Calculated properties

At the HISS level, an O vacancy with added NH near the interface of amorphous HfO$_{2}$ on amorphous In$_{2}$O$_{3}$ (2.0 Å into the amorphous HfO2 from interface 1) (remark: one site in one model; a metastable level in HSE06; the passivant doesn't stay bonded at the defect; the same calculation in HSE06 missed its lab check) shows a thermodynamic transition level ε(+1/0) relative to the valence band maximum of amorphous In$_{2}$O$_{3}$ of 1.88 eV.